Computed values

## NaAlCr2O8 (C2/m)
r²SCAN results
valence-band separation E_v1 − E_v2: 0.21 eV

## Ba4HfS6 (R-3c)
r2SCAN+rVV10 results
valence-band separation E_v1 − E_v2: 0.00 eV